DFT results

Within r²SCAN, an O atom (bonded to 3 Ga; 3.91 Å from the defect) at interstitial H (charge -1; as a hydroxyl; nearest metals Ga at 2.4 Å, Ga at 2.4 Å, Ga at 2.5 Å, Ga at 3.0 Å and Ga at 3.2 Å) in a-Ga2O3 (remark: not checked against measurements; a learned potential made the glass; metals trap two of the electrons; without the cell's charged background, about 0.2 eV higher per unit of positive charge; with the core hole its sign may differ) is found to have an initial-state O 1s binding-energy shift (relative to its element's mean in the defect-free film) of 0.21 eV and an initial-state O 1s binding-energy shift (relative to the same atom without the defect) of 0.06 eV.
Within self-consistent HSE06 on r2SCAN+rVV10 geometries, a ferroelectric Pca2_1 HfO2(001) film sandwiched between Ir(111) electrodes under short-circuit conditions (8 cation planes thick, fcc Ir strained to fit the film, abrupt single-domain model, polarization counted from cubic fluorite) (remark: not checked against measurements; the electrode is strained by up to 6.4%; a hybrid is unreliable in the metal) is found to have an out-of-plane electric field in the film (negative if it opposes the polarization) of 1.3 MV/cm.
The etch step (*Si)2(*SiI)SiI + H2O(g) → (*Si)2(*SiI)Si(OH) + HI(g) (H2O replacing I) on Si(100)-2×1 with the dangling bond of every dimer atom saturated by one I (1.18 nm² cell) was studied in r2SCAN+rVV10 (remark: this method missed its lab check on barriers; a higher saddle may lie on the way; includes the strain of a crowded layer), where its activation barrier (from the adsorbed state) equals 0.93 eV, its transition-state energy (relative to the separated reactants) equals 0.73 eV, its reverse barrier (from the adsorbed products) equals 1.13 eV and its overall barrier (largest rise from any state to a later one, desorption included) equals 0.93 eV.
Si replacing Hf neighboring Si replacing Hf (Si(Hf)–Si(Hf)) in monoclinic HfO2 (net spin 1 μB at charge -1 and 0 μB at charge -2) was studied in HSE06 (remark: one charge is never the lowest (negative U); such values missed their lab check), where its relaxation energy (charge -1, from the geometry of charge -2) equals 1.30 eV, its Huang Rhys factor (charge -1, from the geometry of charge -2) equals 27, its effective phonon energy (charge -1, along the -1/-2 configuration coordinate) equals 42 meV, its relaxation energy (charge -2, from the geometry of charge -1) equals 1.15 eV, its Huang Rhys factor (charge -2, from the geometry of charge -1) equals 25 and its effective phonon energy (charge -2, along the -1/-2 configuration coordinate) equals 39 meV.
The reaction Fe* + 3 F* + 3 Sn(acac)2(g) → Fe vacancy + Fe(acac)3(g) + 3 SnF(acac)(g) at a top Fe atom (originally bonded to 5 F) on FeF3(01-12) at its fivefold site (1.33 nm² cell) was studied in RPBE//r2SCAN+rVV10 (remark: r2SCAN+rVV10 missed its lab check on which materials etch; another spin state is close in energy), where its overall reaction energy per atom removed equals 0.68 eV.
The reaction N-AlMe2* + H → N-AlMe(CH2)* + H2 (hydrogen abstraction by a radical; following N-H* + AlMe3 → N-AlMe2* + CH4; the grafted Al is bonded to one N and one NH2 of the surface) on AlN(10-10) with every surface Al capped by one NH2 and every surface N by one H (0.93 nm² cell) was studied in r2SCAN+rVV10, where its zero-point correction to the activation barrier (from the adsorbed state) equals -0.14 eV and its zero-point correction to the adsorption energy before reaction equals 0.09 eV.
Within r2SCAN with HSE06 band edges, N replacing P (N(P)) in ordered Ga0.25Al0.75P (P-43m, cubic) (an ordered alloy) is found to have an only stable charge of 0.00 e.
Within r2SCAN+rVV10, fluorinated anatase TiO2(001) slab (F_term = 4.7 nm⁻²) + 1.6 HF nm⁻² (1.28 nm² cell) (remark: a rebuilt layer, which a real surface needn't reach; from a provisional projection) is found to have a mean F-Ti ICOHP (added F bonded to 2 Ti) of -3.45 eV and a mean F-Ti bond order ICOBI (added F bonded to 2 Ti) of 0.40.